Calculated properties

crystal  symmetry  method  result
tetragonal Pt₁₂AlSi₃  #123  DFT (r2SCAN)  ρ 17.38 g/cm³; mean nearest-neighbour distance 2.694 angstrom; unit-cell edge length a 3.880 angstrom; lattice parameter c 15.57 angstrom; mean distance between the platinum site and the 12 closest atoms 2.747 angstrom
hexagonal ZrScGa₄  #191  DFT (r2SCAN)  ρ 6.612 g/cm³; mean nearest-neighbour distance 2.639 angstrom; unit-cell edge length a 4.287 angstrom; lattice parameter c 6.550 angstrom; mean distance between the gallium site and the 3 closest atoms 2.475 angstrom